{"formula": "TaCu3", "sg": "Pmmn", "xc": "BEEF-vdW", "optical reflectance for 589 nm light [%]": 57.81, "RI at 589 nm": 3.392, "optical constant k at λ = 589 nm": 3.588, "RI at 193 nm": 1.583, "optical constant k at λ = 193 nm": 2.127}
{"formula": "tetragonal La1 O1 Sc1 Se2", "sg": "#129", "xc": "GGA-PBEsol", "optical reflectance for 589 nm light [%]": 33.88, "RI at 589 nm": 3.695, "optical constant k at λ = 589 nm": 0.556, "RI at 193 nm": 1.997, "optical constant k at λ = 193 nm": 1.764}